First-principles data

Formula; Case; Method; Remark; Triply degenerate eigenvalue of the elastic dipole tensor (q = -1, EF = Ev, > 0 for dilatation of the crystal) [eV]
SeZn; N_{Se}, in its lowest form at each charge; DD-r2SCAN; not checked against measurements; -12.2